Na2BaPtH8 in P-3m1 / r²SCAN / nearest neighbours (Pt–H): 1.64 Å / nearest neighbours (Na–H): 2.17 Å / nearest neighbours (Ba–H): 2.90 Å
CuTlK2Br4 in Cmcm / r2SCAN+rVV10 / mean Bader basin volume (K): 20.7 Å³ / mean Bader basin volume (Tl): 34.0 Å³ / mean Bader basin volume (Cu): 16.3 Å³ / mean Bader basin volume (Br): 40.4 Å³
ZnTi4N2S in P-6m2 / r²SCAN / elastic constant (C11): 309 GPa / elastic constant (C12): 93.5 GPa / elastic constant (C13): 96.1 GPa / elastic constant (C33): 294 GPa / elastic constant (C44): 119 GPa
TaLaGe3 in P63/mmc / r²SCAN / quadrupole coupling size (Ta): 1333 MHz / highest NQR line (Ta): 286 MHz / field gradient Vzz (Ge): 5.22 ×10²¹ V/m² / field gradient's asymmetry (Ge): 0.47 / quadrupole coupling size (Ge): 24.7 MHz / highest NQR line (Ge): 4.05 MHz
SnAlAu in C2/m, tin-119 Mössbauer spectra / r²SCAN / isomer shift against CaSnO3 or SnO2 (Sn): 2.57 mm/s / quadrupole splitting (Sn): 0.13 mm/s / field gradient Vzz (Sn): -1.53 ×10²¹ V/m² / field gradient's asymmetry (Sn): 0.22
MgZnGe in P4/nmm / r²SCAN / states at the Fermi level: 0.22 per eV per atom
Cu3AgO2 in R-3m / r²SCAN / mean electron effective mass: 1.30 m_e
AlMo2TiC2 in P63/mmc / r²SCAN / states at the Fermi level: 0.48 per eV per atom
stibnite (antimony trisulfide) / r2SCAN+rVV10 / electrons per atom (filled shells, Sb 5s): 1.9 / band centre from the valence band top (filled shells, Sb 5s): -8.08 eV / electrons per atom (filled shells, Sb 5p): 2.4 / electrons per atom (filled shells, S 3p): 4.6 / band centre from the valence band top (filled shells, S 3p): -2.64 eV
Zn2AuPd in P4/mmm / r²SCAN / nearest neighbours (Au–Zn): 2.69 Å / nearest neighbours (Pd–Zn): 2.69 Å
MoScO4 in Pbcn / r2SCAN+U / mean spins with what they induce (Mo): 1 μB
TbSm3Li4Te8 in R-3m / r2SCAN+rVV10 / hole mass (in the ab plane): 1.4 m_e / hole mass (along c): 0.24 m_e
MnCuKSe3 in P21/m / r²SCAN / site moments (Cu): -0.07 μB / site moments (Mn): 3.56 μB
GaSr3Na3As4 in P63mc / r2SCAN+rVV10 / electron density of states mass: 0.21 m_e / effective density of conduction states at 300 K: 2.4e+18 per cm³ / distance to the next conduction band: 0.93 eV / hole mass: 0.51 m_e / hole density of states mass: 0.63 m_e / effective density of valence states at 300 K: 1.3e+19 per cm³
Ca2MnI6 in R-3 / r2SCAN+U+rVV10 shifted to the HSE06 gap / refractive index at 589 nm (across c): 2.08 / refractive index at 589 nm (along c): 2.05
Ga4Au3Ba in P4/mmm / r²SCAN / unscreened plasma energy of free electrons: 5.63 eV / least unscreened plasma energy over polarisations: 3.83 eV / lowest plasmon: 11.91 eV / plasmonic quality −ε1/ε2 at 633 nm: 0.80 / sunlight absorbed by an opaque piece: 31 % / daylight through a 10 nm film: 23 %